perovskite strontium hafnium sulfide (#62), lead substitutional on strontium, 1 of 8 replaced | HSE (remark: doubtful: it includes the strain energy of another functional's geometry) | substitution energy 3.80 eV
KICl2 (R-3m), Br substituting for I, 1 in 7 | r2SCAN+D3(BJ)-ATM | substitution energy 0.32 eV
cubic Be$_4$FeSi (#216), ruthenium substitutional on iron, 1 of 8 replaced | DFT-LDA | substitution energy -0.26 eV
orthorhombic TaRuB (#51), niobium substitutional on tantalum (11-fold site), 1 of 12 replaced | r2SCAN+SOC (remark: doubtful: the cells may differ in a second way, such as a distortion that only some of them made, so their differences needn't come from the stated change) | substitution energy 0.06 eV
cubic calcium metasilicate perovskite, cerium substitutional on calcium, 1 of 8 replaced | GGA-PBEsol | substitution energy 2.39 eV
Ti (P6/mmm), Re substituting for Ti (11-fold site), 1 in 36 | r2SCAN+rVV10+SOC | substitution energy -0.20 eV
tetragonal HfCu$_4$Zn$_4$ (#139), indium substitutional on zinc, 1 of 12 replaced | BLYP (remark: doubtful: it includes the strain energy of another functional's geometry) | substitution energy 0.45 eV
monoclinic KP$_2$BiS$_6$ (#4), bromine substitutional on sulfur (site 2 of 6), 1 of 24 replaced | HSE | substitution energy 0.83 eV